Simulation summary

ThBaCs2S4 (space group P2/m), neutral v_{Ba}, 32-atom simulation cell by r2SCAN meta-GGA -> total spin magnetic moment of the cell 2 μB, highest spin magnetic moment among all atomic sites 0.269 μB
InSiTe3 (space group P-31m), Gd_{In}, 1/6 substitution by MS1 -> total spin magnetic moment of the cell 7 μB, highest spin magnetic moment among all atomic sites 6.861 μB
2H-silver aluminum oxide, Co_{Ag}, 1/8 substitution by r2SCAN meta-GGA -> total spin magnetic moment of the cell 2.002 μB, highest spin magnetic moment among all atomic sites 2.033 μB
ramsdellite TiO2 (space group Pnma), Ir substituting for Ti, 1 in 8 by RS-DDH -> total spin magnetic moment of the cell 1 μB, highest spin magnetic moment among all atomic sites 0.681 μB
Al8P5Sb3 (space group Amm2), neutral Sb vacancy (site 1 of 2), 32-atom cell by r2SCAN meta-GGA -> total spin magnetic moment of the cell 1 μB, highest spin magnetic moment among all atomic sites 0.127 μB
chalcopyrite CdSiAs2 (space group I-42d), Ge substituting for As, 1 in 16 by r2SCAN meta-GGA -> total spin magnetic moment of the cell 1 μB, highest spin magnetic moment among all atomic sites 0.207 μB
gamma-tellurium dioxide (space group P212121), P_{O} (next to 1 Te), 1/16 substitution by DFT (PBEsol) -> total spin magnetic moment of the cell 1 μB, highest spin magnetic moment among all atomic sites 0.469 μB
HoAg2In (space group Fm-3m), Mg substituting for In, 1 in 8 by DFT (PBEsol) -> total spin magnetic moment of the cell 29.22 μB, highest spin magnetic moment among all atomic sites 3.607 μB